Calculated properties

| formula | system | theory | remark | median energy of its other sites above the most stable [eV] |
|---|---|---|---|---|
| single O atom inserted into amorphous Ni55W45 | mean of the model structures | r2SCAN on a learned potential's geometries | a learned potential made the glass; too high, as those sites weren't relaxed in DFT | 1.75 |